At the MACE-MPA-0 (machine-learned potential) level, Cu₅Rh(101̄0) surface (No. 155) (7.6 Å thick) shows a surface energy γ of 1.63 J m-2.
According to DFT-r2SCAN, Cu₃Ge(311) surface (No. 221) (5.5 Å thick) has a surface energy γ of 1.30 J m-2.
At the r²SCAN+rVV10 level, Ag₆Au₂Sb(010) surface (No. 71) (8.7 Å thick) shows a surface energy γ of 1.16 J m-2.
According to HSE12s, the (001) surface of Ir2NiO6 (P42/mnm) (4.6 Å film) (remark: doubtful: it includes the strain energy of another functional's geometry) has a surface energy γ of 2.85 J m-2.
At the DFT-HSE06 level, monoclinic NiMnLa₂O₆(010) surface (8.1 Å thick) shows a surface energy γ of 1.29 J m-2.
According to DFT-r2SCAN, Sn₄CdSe₅(100) surface (No. 87) (9.3 Å thick) has a surface energy γ of 0.23 J m-2.
According to PBEsol+SOC, Cu₂USi₂(100) surface (No. 139) (3.9 Å thick) (remark: doubtful: differences from other cells or methods may come from unequal k-meshes, smearings or other settings) has a surface energy γ of 1.99 J m-2.
According to MS0, ZnBeS₂(110) surface (No. 122) (7.2 Å thick) (remark: doubtful: it includes the strain energy of another functional's geometry) has a surface energy γ of 0.56 J m-2.